Calculated properties

[DFT-r2SCAN] Ni solute at the Σ13(320)[001] symmetric tilt grain boundary of fcc Cu, Cu-site substitution, solute areal density 1.45 nm⁻² (remark: the solute's site lies off the boundary plane): closest Ni-Cu approach = 2.35 angstrom, Ni solute Bader net charge = -0.09 e, expansion normal to the boundary relative to the clean boundary = -0.02 angstrom